First-principles data

Calculations on the point defect H_i in low quartz (SiO2) (lowest formation energy configuration for each q) with DD-r2SCAN (remark: not checked against measurements) yield a relaxation volume in charge state +1 with the Fermi level at the valence band maximum of -1.7 Å³, a ΔV_rel (q = +1, EF = EC) of 19.0 Å³, a biaxial strain coefficient of the formation energy ((001) plane, tensile strain positive) in charge state +1, Fermi energy at the valence-band maximum of 12 meV/%, a dE_f/dε for uniaxial stress ∥ [100] (ε > 0 in tension, q = +1, EF = E_VBM, min. over orientations) of -6 meV/% and a max. dE_f/dε over orientations (uniaxial stress ∥ [100], tensile ε > 0, q = +1, EF = E_VBM) of 11 meV/%.

With optB86b-vdW, we obtain for a 5-layer stack of WS2 in AbA CaC BcB CaC AbA stacking (stacking notation starts at the bottom, capitals mark anions) (remark: not checked against measurements) an interlayer spacing between layers 1 and 2 from the bottom (nearest atomic planes) of 3.068 Å, an interlayer spacing between layers 2 and 3 from the bottom (nearest atomic planes) of 3.067 Å, an interlayer spacing between layers 3 and 4 from the bottom (nearest atomic planes) of 3.067 Å and an interlayer spacing between layers 4 and 5 from the bottom (nearest atomic planes) of 3.068 Å.

Calculations on an O atom (bonded to 1 In, 1 Ga and 1 Zn; 3.68 Å from the defect) at an O vacancy (charge 0; the missing O was bonded to 1 In, 1 Ga and 1 Zn; nearest metals In at 1.7 Å, Zn at 2.0 Å, Ga at 2.1 Å, Zn at 2.8 Å and Ga at 3.1 Å) in amorphous InGaZnO4 (cooled at 3 K/ps) with LAK on r2SCAN geometries (remark: such values missed their lab check; a learned potential made the glass; it may ionize in a larger cell) yield an oxygen-17 quadrupolar coupling C_Q of 3.01 MHz.

Calculations on tricarbonyl(trimethylenemethane)ruthenium adsorbed on a full inhibitor layer of bis(dimethylamino)dimethylsilane (bound by SiMe2(NMe2)2 → SiC6H17N2* + ½ H2; 1.9 per nm²) on clean (0001) surface of ruthenium (A = 1.57 nm², P = 10 Pa) with transition-state theory on optB88-vdW//r2SCAN+rVV10 (remark: not checked against measurements; with estimated vibrations) yield a base-10 logarithm of the equilibrium fractional coverage of the intact adsorbate at 250 °C, without reactions of -8.4.

Calculations on an In atom (bonded to 5 O and 1 H; to 6 O without the defect; 2.05 Å from the defect) at an O vacancy holding one H (charge +1; as H on metal; the missing O was bonded to 2 In, 1 Ga and 1 Zn; nearest metals In at 1.8 Å, Zn at 2.2 Å, Ga at 2.2 Å, In at 2.5 Å and Zn at 3.4 Å) in amorphous mixed oxide of indium, gallium and zinc in the atomic proportions 1:3:6 with DFT (r2SCAN) (remark: such values missed their lab check, which had only other elements; a learned potential made the glass; includes a lasting rearrangement of the glass) yield a ¹¹⁵In quadrupolar coupling constant C_Q of -198 MHz and an EFG tensor asymmetry of 0.53.

Calculations on a surface Zr atom (bonded to 6 O, and to O of the adsorbate; 1.3 Å below the adsorbate-free surface's top heavy atom) beside the adsorbed product of the step O-HfCl3* + H2O → O-HfCl2(OH)* + HCl (earlier: HfCl4 binds at O-H and loses Cl as HCl) on hydroxylated m-ZrO2(-111) at a bridging OH coverage of 4.5 nm⁻² (at a coverage of 0.75/nm²) with r2SCAN ΔSCF on r2SCAN+rVV10 geometries (remark: its lab check passed, but had no case like this; the product may have lower forms; less sure for a transition metal in a compound) yield a binding energy offset of the zirconium 3d5/2 photoemission peak from the substrate's own peak of 0.09 eV, a Zr 3d5/2 BE shift from the substrate line (initial-state part only) of -0.01 eV and a relaxation contribution to the Zr 3d5/2 chemical shift with respect to the substrate peak of 0.10 eV.

With RPBE//rev-vdW-DF2, we obtain for the dissociation of MoO2(HBr)(NH)* into MoO2(NH)* and HBr* on Mo/N-terminated β-Mo2N(001) (remark: this method puts whole depositions too far uphill) a reaction energy with each species adsorbed separately of -0.04 eV.

Calculations on Ru on Ti's site in amorphous Ti47N33O20 (mean over sites) with PBEsol on r2SCAN geometries (remark: not checked against measurements; a learned potential made the glass) yield a substitution energy with bulk Ru and bulk Ti as reference states of 3.28 eV.

Calculations on a free-standing (-101) film of 8 cation layers cut from monoclinic (P21/c) HfO2 (with 1 × (O replaced by 2 Cl) on each face per 35 Å² cell) with r2SCAN+rVV10 (remark: not checked against measurements) yield a cation interlayer distance d_1,2, counted from the surface and averaged over the two sides of the slab of 1.867 Å, a cation interlayer distance d_2,3, counted from the surface and averaged over the two sides of the slab of 2.046 Å, a cation interlayer distance d_3,4, counted from the surface and averaged over the two sides of the slab of 1.969 Å and a cation interlayer distance d_4,5, counted from the surface and averaged over the two sides of the slab of 1.972 Å.

Calculations on gaseous RhBr (name: rhodium monobromide) with ωB97M-V without VV10//ωB97X-D3(BJ) (remark: not checked against measurements) yield an orientationally averaged static electronic polarizability of 9.38 Å³.

Calculations on the Cl + Lu system (two neutral atoms in free space) (energies in the center-of-mass system, classical scattering by the repulsive branch of the lowest state identified) with scalar-relativistic Hartree-Fock (remark: not checked against measurements) yield a σMT(E = 100 eV) of 4.27 Å², a σMT(E = 300 eV) of 2.55 Å², a σMT(E = 1000 eV) of 1.33 Å² and a σMT(E = 3000 eV) of 0.688 Å².

With PBE0-D3(BJ)//ωB97X-D3(BJ), we obtain for the gas-phase ion-pair formation e⁻ + AlH(tBu) → AlH⁻ + tBu⁺ + e⁻ (remark: not checked against measurements) a thermochemical threshold Eth(0 K) of 7.86 eV.